First-principles data

We ran r2SCAN+rVV10 on cubic InAs(110)/rhombohedral Ba3W2O9(01-12) and found that its work per unit area to separate the interface into two free surfaces is 0.575 J/m², its shortest interfacial contact distance is 2.29 Å and its interface dipole (ID) is 1.25 eV. When Ni(001) on BeAl2O4(100) (olivine structure) is calculated with r2SCAN+rVV10 with HSE06 band edges, the n-type barrier height is 4.79 eV. We ran r2SCAN+rVV10 on body-centered tetragonal In(110)/cubic GaP(100) and found that its shortest interfacial contact distance is 2.53 Å and its interface dipole (ID) is -0.502 eV. When cubic CoSi(100)/hexagonal YCuO2(11-22) is calculated with r2SCAN+rVV10, the shortest interfacial contact distance is 1.72 Å and the interface dipole (ID) is 1.38 eV. When hexagonal Zr(0001)/MAX-phase Zr2InN(0001) is calculated with r2SCAN+rVV10, the work per unit area to separate the interface into two free surfaces is 3.95 J/m², the shortest interfacial contact distance is 3.26 Å and the contact potential difference Φ(Zr) − Φ(Zr2InN) is -0.209 eV. We ran HSE06 + spin-orbit coupling on In0.625Ga0.375As0.8125P0.1875/InAs0.1875P0.8125 on InP(001) and found that its CBO (InAs0.1875P0.8125 − In0.625Ga0.375As0.8125P0.1875) is 0.197 eV, its VBO (In0.625Ga0.375As0.8125P0.1875 − InAs0.1875P0.8125) is 0.244 eV, its calculated bandgap of In0.625Ga0.375As0.8125P0.1875 is 0.725 eV and its calculated bandgap of InAs0.1875P0.8125 is 1.17 eV. We ran r2SCAN+rVV10 with HSE06 band edges on the trigonal CaSb2O6(10-12)/tetragonal ZnGa2S4(100) heterointerface, coincidence cell 2 and found that its VBO (CaSb2O6 − ZnGa2S4) is -1.35 eV and its CBO (CaSb2O6 − ZnGa2S4) is -0.118 eV. When cubic RuAl(100)/cubic SrS(100) is calculated with r2SCAN+rVV10, the shortest interfacial contact distance is 2.63 Å and the interface dipole (ID) is 1.85 eV. When rhombohedral RbNdSe2(0001)/tetragonal Bi2O2Se(103) is calculated with r2SCAN+rVV10, the work per unit area to separate the interface into two free surfaces is 0.247 J/m², the shortest interfacial contact distance is 2.89 Å and the interface dipole (ID) is -1.62 eV. When I4/mmm Ba2SnO4(001) on Imm2 SrSi6N8(100) is calculated with r2SCAN+rVV10 with HSE06 band edges, the VBO (Ba2SnO4 − SrSi6N8) is -0.265 eV and the CBO (Ba2SnO4 − SrSi6N8) is -0.285 eV. We ran r2SCAN+rVV10 on rock-salt MgO(100)/cubic Si(100) and found that its shortest interfacial contact distance is 1.76 Å and its interface dipole (ID) is -2.59 eV. When the cubic CuCl(110)/cubic Dy2O3(110) heterointerface is calculated with r2SCAN+rVV10 with HSE06 band edges (remark: 4f levels left out), the VBO (CuCl − Dy2O3) is 2.66 eV and the CBO (CuCl − Dy2O3) is -0.466 eV. When the orthorhombic BaTiO3(100)/hexagonal MnTe(10-12) heterointerface is calculated with r2SCAN+rVV10 with HSE06 band edges, the VBO (BaTiO3 − MnTe) is -3.50 eV and the CBO (BaTiO3 − MnTe) is -1.05 eV. We ran r2SCAN+rVV10 on tetragonal YSi2(001)/cubic SrO(100) and found that its shortest interfacial contact distance is 1.68 Å and its interface dipole (ID) is 2.44 eV. When the cubic KCl(100)/cubic GaN(100) heterointerface is calculated with r2SCAN+rVV10 with HSE06 band edges, the VBO (KCl − GaN) is -3.09 eV and the CBO (KCl − GaN) is 0.498 eV. When fcc Al(100)/monoclinic HfO2(111) is calculated with r2SCAN+rVV10, the shortest interfacial contact distance is 1.82 Å and the interface dipole (ID) is 0.818 eV.